First-principles data

1. tetragonal AuNi2Zr2 (P4/mbm, no. 127), tungsten dopant on a zirconium site, 1 in 12: PBEsol substitution energy 2.05 eV
2. wurtzite GaAs, antimony dopant on a gallium site, 1 in 18: LDA (remark: doubtful: it includes the strain energy of another functional's geometry) substitution energy 2.16 eV
3. monoclinic MoWS2Te2 (P21/m, no. 11), antimony dopant on a molybdenum site, 1 in 4: PET-OMat-S (machine-learned potential) (remark: doubtful: it includes the strain energy of another functional's geometry) substitution energy 3.73 eV
4. ScAlN2 (C2/m), Si substituting for Al (site 3 of 3), 1 in 8: MACE-MPA-0 (machine-learned potential) substitution energy 1.34 eV
5. Chevrel phase Mo6CaS8, boron dopant on a sulfur site (next to 1 Ca and 3 Mo), 1 in 16: r2SCAN+SOC (remark: doubtful: it includes the strain energy of another functional's geometry) substitution energy 4.00 eV
6. ZnGeO3 ilmenite, gold dopant on a germanium site, 1 in 8: LDA (remark: doubtful: it includes the strain energy of another functional's geometry) substitution energy 6.54 eV
7. monoclinic AgNCO (P21/m, no. 11), chromium dopant on a silver site, 1 in 8: rVV10 substitution energy 0.50 eV
8. monoclinic CrAgTeF2 (P2/m, no. 10), chlorine dopant on a fluorine site, 1 in 12: vdW-DF2 (remark: doubtful: it includes the strain energy of another functional's geometry) substitution energy 2.44 eV